Within r2SCAN, InPd14Te(102) surface (P4/mmm, #123) is found to have a surface energy γ of 1.47 J m⁻².
Mn3FeSi4 (R3) was studied in r2SCAN, where its bulk elastic modulus equals 190 GPa.
Within r²SCAN+rVV10, HfO7RuTa (P2_1/c, #14) is found to have a volumetric mass density of 8.40 g/cm^3, an E_compound − E_competing phases of 46 meV/atom and a cohesive energy per atom of 6.75 eV per atom.
MgNiPd2 (P4/mmm, #123) (double counting: fixed, bands: r2scan, kelvin: 600) was studied in r²SCAN+DMFT at 600 K with a fixed double counting, paramagnetic, where its theoretical paramagnetic-phase band gap from dynamical mean-field theory equals 0.0 eV, its largest long-lived local moment along one axis in paramagnetic DMFT equals 0.41 μ_B and its max. local √⟨m_z²⟩ (DMFT) equals 0.99 μ_B.